Compound  System  Method  Remark  Result
gaseous Hf(MeCp)Me(OMe)  name: methoxo(methyl)(methylcyclopentadienyl)hafnium  G0W0@ωB97X-D3(BJ)//ωB97X-D3(BJ)  not checked against measurements  binding energy of occupied level 19 counted down from the HOMO, degenerate levels counted once 21.7 eV; binding energy of occupied level 20 counted down from the HOMO, degenerate levels counted once 22.5 eV; binding energy of occupied level 21 counted down from the HOMO, degenerate levels counted once 23.9 eV; binding energy of occupied level 22 counted down from the HOMO, degenerate levels counted once 27.0 eV; binding energy of occupied level 23 counted down from the HOMO, degenerate levels counted once 29.9 eV; binding energy of occupied level 24 counted down from the HOMO, degenerate levels counted once 39.1 eV
gaseous Mo(EtCp)(CO)2  name: dicarbonyl(ethylcyclopentadienyl)molybdenum  G0W0@ωB97X-D3(BJ)//ωB97X-D3(BJ)  not checked against measurements  binding energy of occupied level 19 counted down from the HOMO, degenerate levels counted once 17.6 eV; binding energy of occupied level 20 counted down from the HOMO, degenerate levels counted once 17.9 eV; binding energy of occupied level 21 counted down from the HOMO, degenerate levels counted once 17.9 eV; binding energy of occupied level 22 counted down from the HOMO, degenerate levels counted once 18.0 eV; binding energy of occupied level 23 counted down from the HOMO, degenerate levels counted once 18.4 eV; binding energy of occupied level 24 counted down from the HOMO, degenerate levels counted once 20.6 eV
gaseous Mo(CO)5(PMe3)  name: pentacarbonyl(trimethylphosphine)molybdenum  G0W0@ωB97X-D3(BJ)//ωB97X-D3(BJ)  not checked against measurements  binding energy of occupied level 19 counted down from the HOMO, degenerate levels counted once 23.0 eV; binding energy of occupied level 20 counted down from the HOMO, degenerate levels counted once 24.9 eV; binding energy of occupied level 21 counted down from the HOMO, degenerate levels counted once 34.1 eV
gaseous MoCl2(NCMe)2  name: bis(acetonitrile)dichloromolybdenum  G0W0@ωB97X-D3(BJ)//ωB97X-D3(BJ)  not checked against measurements  binding energy of occupied level 19 counted down from the HOMO, degenerate levels counted once 29.8 eV
gaseous Ta(O)H(OiPr)2  name: hydridodiisopropoxooxotantalum  G0W0@ωB97X-D3(BJ)//ωB97X-D3(BJ)  not checked against measurements  binding energy of occupied level 19 counted down from the HOMO, degenerate levels counted once 26.3 eV; binding energy of occupied level 20 counted down from the HOMO, degenerate levels counted once 30.6 eV
gaseous Rh(C5Me5)  name: (pentamethylcyclopentadienyl)rhodium  G0W0@ωB97X-D3(BJ)//ωB97X-D3(BJ)  not checked against measurements  binding energy of occupied level 19 counted down from the HOMO, degenerate levels counted once 19.7 eV; binding energy of occupied level 20 counted down from the HOMO, degenerate levels counted once 22.6 eV; binding energy of occupied level 21 counted down from the HOMO, degenerate levels counted once 24.0 eV; binding energy of occupied level 22 counted down from the HOMO, degenerate levels counted once 26.4 eV
gaseous VO(OiPr)2  name: diisopropoxooxovanadium  G0W0@ωB97X-D3(BJ)//ωB97X-D3(BJ)  not checked against measurements  binding energy of occupied level 19 counted down from the HOMO, degenerate levels counted once 19.4 eV; binding energy of occupied level 20 counted down from the HOMO, degenerate levels counted once 19.5 eV; binding energy of occupied level 21 counted down from the HOMO, degenerate levels counted once 22.6 eV; binding energy of occupied level 22 counted down from the HOMO, degenerate levels counted once 24.5 eV; binding energy of occupied level 23 counted down from the HOMO, degenerate levels counted once 27.3 eV; binding energy of occupied level 24 counted down from the HOMO, degenerate levels counted once 30.3 eV
gaseous RuCp(SiH3)(CO)2  name: dicarbonyl(cyclopentadienyl)(silyl)ruthenium  G0W0@ωB97X-D3(BJ)//ωB97X-D3(BJ)  not checked against measurements  binding energy of occupied level 19 counted down from the HOMO, degenerate levels counted once 18.8 eV; binding energy of occupied level 20 counted down from the HOMO, degenerate levels counted once 23.3 eV; binding energy of occupied level 21 counted down from the HOMO, degenerate levels counted once 27.7 eV; binding energy of occupied level 22 counted down from the HOMO, degenerate levels counted once 34.2 eV
gaseous PdCl2  name: palladium dichloride  G0W0@ωB97X-D3(BJ)//ωB97X-D3(BJ)  not checked against measurements  binding energy of occupied level 19 counted down from the HOMO, degenerate levels counted once 25.1 eV
gaseous Ru(Me-amd)(CO)  name: carbonyl(N,N'-dimethylacetamidinato)ruthenium  G0W0@ωB97X-D3(BJ)//ωB97X-D3(BJ)  not checked against measurements  binding energy of occupied level 19 counted down from the HOMO, degenerate levels counted once 14.6 eV; binding energy of occupied level 20 counted down from the HOMO, degenerate levels counted once 15.6 eV; binding energy of occupied level 21 counted down from the HOMO, degenerate levels counted once 16.2 eV; binding energy of occupied level 22 counted down from the HOMO, degenerate levels counted once 17.3 eV; binding energy of occupied level 23 counted down from the HOMO, degenerate levels counted once 17.8 eV; binding energy of occupied level 24 counted down from the HOMO, degenerate levels counted once 21.1 eV
gaseous Si(OMe)2(OEt)  name: ethoxodimethoxosilicon  G0W0@ωB97X-D3(BJ)//ωB97X-D3(BJ)  not checked against measurements  binding energy of occupied level 19 counted down from the HOMO, degenerate levels counted once 24.2 eV; binding energy of occupied level 20 counted down from the HOMO, degenerate levels counted once 30.9 eV; binding energy of occupied level 21 counted down from the HOMO, degenerate levels counted once 31.6 eV
gaseous Ir(MeCp)(C2H4)  name: (ethylene)(methylcyclopentadienyl)iridium  G0W0@ωB97X-D3(BJ)//ωB97X-D3(BJ)  not checked against measurements  binding energy of occupied level 19 counted down from the HOMO, degenerate levels counted once 24.2 eV; binding energy of occupied level 20 counted down from the HOMO, degenerate levels counted once 27.4 eV
gaseous Mo(NtBu)(NMe2)  name: (tert-butylimido)(dimethylamido)molybdenum  G0W0@ωB97X-D3(BJ)//ωB97X-D3(BJ)  not checked against measurements  binding energy of occupied level 19 counted down from the HOMO, degenerate levels counted once 15.3 eV; binding energy of occupied level 20 counted down from the HOMO, degenerate levels counted once 15.4 eV; binding energy of occupied level 21 counted down from the HOMO, degenerate levels counted once 15.8 eV; binding energy of occupied level 22 counted down from the HOMO, degenerate levels counted once 17.4 eV; binding energy of occupied level 23 counted down from the HOMO, degenerate levels counted once 19.9 eV; binding energy of occupied level 24 counted down from the HOMO, degenerate levels counted once 22.1 eV
gaseous Ti(C5Me5)(OMe)3  name: trimethoxo(pentamethylcyclopentadienyl)titanium  G0W0@ωB97X-D3(BJ)//ωB97X-D3(BJ)  not checked against measurements  binding energy of occupied level 19 counted down from the HOMO, degenerate levels counted once 15.3 eV; binding energy of occupied level 20 counted down from the HOMO, degenerate levels counted once 15.5 eV; binding energy of occupied level 21 counted down from the HOMO, degenerate levels counted once 16.9 eV; binding energy of occupied level 22 counted down from the HOMO, degenerate levels counted once 20.0 eV; binding energy of occupied level 23 counted down from the HOMO, degenerate levels counted once 21.2 eV; binding energy of occupied level 24 counted down from the HOMO, degenerate levels counted once 21.5 eV
gaseous Fe(C4H6)  name: (butadiene)iron  G0W0@ωB97X-D3(BJ)//ωB97X-D3(BJ)  not checked against measurements  binding energy of occupied level 19 counted down from the HOMO, degenerate levels counted once 14.7 eV; binding energy of occupied level 20 counted down from the HOMO, degenerate levels counted once 16.5 eV; binding energy of occupied level 21 counted down from the HOMO, degenerate levels counted once 17.4 eV; binding energy of occupied level 22 counted down from the HOMO, degenerate levels counted once 20.4 eV; binding energy of occupied level 23 counted down from the HOMO, degenerate levels counted once 22.5 eV; binding energy of occupied level 24 counted down from the HOMO, degenerate levels counted once 25.2 eV
gaseous HfCpF2  name: (cyclopentadienyl)difluorohafnium  G0W0@ωB97X-D3(BJ)//ωB97X-D3(BJ)  not checked against measurements  binding energy of occupied level 19 counted down from the HOMO, degenerate levels counted once 35.3 eV
gaseous Nb(NMe2)3  name: tris(dimethylamido)niobium  G0W0@ωB97X-D3(BJ)//ωB97X-D3(BJ)  not checked against measurements  binding energy of occupied level 19 counted down from the HOMO, degenerate levels counted once 38.2 eV
gaseous Mo(PhEt)(CO)2  name: dicarbonyl(ethylbenzene)molybdenum  G0W0@ωB97X-D3(BJ)//ωB97X-D3(BJ)  not checked against measurements  binding energy of occupied level 19 counted down from the HOMO, degenerate levels counted once 21.0 eV; binding energy of occupied level 20 counted down from the HOMO, degenerate levels counted once 23.8 eV; binding energy of occupied level 21 counted down from the HOMO, degenerate levels counted once 25.2 eV; binding energy of occupied level 22 counted down from the HOMO, degenerate levels counted once 26.9 eV; binding energy of occupied level 23 counted down from the HOMO, degenerate levels counted once 33.1 eV
gaseous Co(EtCp)2  name: bis(ethylcyclopentadienyl)cobalt  G0W0@ωB97X-D3(BJ)//ωB97X-D3(BJ)  not checked against measurements  binding energy of occupied level 19 counted down from the HOMO, degenerate levels counted once 13.6 eV; binding energy of occupied level 20 counted down from the HOMO, degenerate levels counted once 13.7 eV; binding energy of occupied level 21 counted down from the HOMO, degenerate levels counted once 13.7 eV; binding energy of occupied level 22 counted down from the HOMO, degenerate levels counted once 13.7 eV; binding energy of occupied level 23 counted down from the HOMO, degenerate levels counted once 14.4 eV; binding energy of occupied level 24 counted down from the HOMO, degenerate levels counted once 15.1 eV
gaseous GaMePh  name: methyl(phenyl)gallium  G0W0@ωB97X-D3(BJ)//ωB97X-D3(BJ)  not checked against measurements  binding energy of occupied level 19 counted down from the HOMO, degenerate levels counted once 26.2 eV